DFT results

According to PBE+D3(BJ), the palladium sulfide PdS2 in #164 has a density of states within about 0.2 eV of the Fermi level of 0.328 states/eV per atom, a mean Fermi velocity of 4.256 10⁵ m/s and an energy relative to the Pbca structure of 58.23 meV/atom.
At the r2SCAN+rVV10 level, a 2D form of vanadium selenide VSe2 shows a density of states within about 0.2 eV of the Fermi level of 0.374 states/eV per atom, a spin polarisation near the Fermi level of 8.61 % and a largest spin moment on one atom of 1.048 μB.
According to DFT (PBEsol), HfTi3Si4 in Pm (+2.4% uniaxial strain along [001], other dimensions held) has a density of states within about 0.2 eV of the Fermi level of 0.306 states/eV per atom, an energy relative to the unstrained cell of 5.884 meV/atom and a uniaxial stress, positive in tension of 5.328 GPa.
According to DFT (PBEsol), Ga4As3Bi in #25 (P = 8 GPa) has a density of states within about 0.2 eV of the Fermi level of 0.014 states/eV per atom.
At the DFT (PBEsol) level, Si5C4Ge in #119 (+0.5% uniaxial strain parallel to [001]) shows a density of states within about 0.2 eV of the Fermi level of 0.131 states/eV per atom, an energy relative to the unstrained cell of 0.292 meV/atom and a uniaxial stress, positive in tension of 1.276 GPa.
According to DFT (PBE), ZrTi2PtSi4 in Pm has a density of states within about 0.2 eV of the Fermi level of 0.448 states/eV per atom.
According to LAK, the tungsten zirconium silicide WZrSi2 in #26 (in the unit cell of WTiSi2) has a density of states within about 0.2 eV of the Fermi level of 0.536 states/eV per atom.
At the DFT (PBEsol) level, InGaSe2Te in #160 shows a density of states within about 0.2 eV of the Fermi level of 0.272 states/eV per atom.
At the DFT (PBE) level, the iron cobalt silicide FeCo2Si in #225 ((001) biaxial strain, ε = +0.5%) (remark: doubtful) shows a density of states within about 0.2 eV of the Fermi level of 0.750 states/eV per atom and a spin polarisation near the Fermi level of -52.43 %.
At the r2SCAN+rVV10 level, Li2RhGa intermetallic in #216 (in the unit cell of Li2AuGa) shows a density of states within about 0.2 eV of the Fermi level of 0.344 states/eV per atom and a mean Fermi velocity of 7.623 10⁵ m/s.
According to DFT-LDA, CuBiNH in #160 has a density of states within about 0.2 eV of the Fermi level of 0.156 states/eV per atom and a mean Fermi velocity of 3.299 10⁵ m/s.
According to DFT (PBEsol), the strontium zirconium zinc antimonide SrZrZn4Sb4 in #10 has a density of states within about 0.2 eV of the Fermi level of 0.452 states/eV per atom.
At the DFT (PBE) level, Ni6GeSi in #123 ((001) biaxial strain, ε = +1%) (remark: doubtful: the average over energy may be far from the value at the Fermi level itself, and can even change the other way) shows a density of states within about 0.2 eV of the Fermi level of 0.472 states/eV per atom.
According to DFT (PBE), Hf2SiMoN4 in P4mm has a density of states within about 0.2 eV of the Fermi level of 0.263 states/eV per atom.
According to DFT (PBEsol), AgZn in P4/mmm has a density of states within about 0.2 eV of the Fermi level of 0.242 states/eV per atom and a mean Fermi velocity of 14.34 10⁵ m/s.
At the r2SCAN meta-GGA level, Pd4GeSi in P-6m2 shows a density of states within about 0.2 eV of the Fermi level of 0.436 states/eV per atom.